First-principles data

When Hg2 In3 Li3 S7 Se1 (P1, triclinic) is calculated with HSE06 hybrid DFT, the G_VRH is 17.76 GPa, the Hill Young's modulus EH is 46.85 GPa, the excess enthalpy over a mechanical mixture of P-4 Li₃Hg₂In₃Se₈ and P-4 Li₃Hg₂In₃S₈ is 4.939 meV/atom, the VRH Poisson's ratio is 0.319, the longitudinal sound speed in the polycrystalline material is 3.799 km/s and the aggregate shear-wave velocity VS is 1.959 km/s. When a 2D sheet of S1 Se3 Zr2 (Pmn2₁, orthorhombic) (1 layer) is calculated with rVV10, the E_vac − E_VBM is 5.8 eV. When Ac1 Mg1 O6 Re1 (P312, trigonal) is calculated with r2SCAN meta-GGA, the volume is 14 A^3/atom. When In replacing Sn in P1 Sb1 Sn1 Zn1 (I2₁2₁2₁, orthorhombic) (1 in 8) is calculated with WC, the calculated energy separation between the highest filled and lowest empty states is 0.000 eV.